We ran HSE06 on r2SCAN geometries on a Zn atom (bonded to 4 O; 3.00 Å from the defect) at interstitial H (charge -1; as H on metal; nearest metals Zn at 1.6 Å, Zn at 1.9 Å, Zn at 2.1 Å, Zn at 3.0 Å and Zn at 3.1 Å) in amorphous ternary oxide containing indium and zinc in a mole ratio of 1 to 5 (remark: such values missed their lab check; a learned potential made the glass; usually not the lowest form at this charge; the sign means little, as η is near 1) and found that its ⁶⁷Zn quadrupole coupling constant (C_Q) is -12.0 MHz.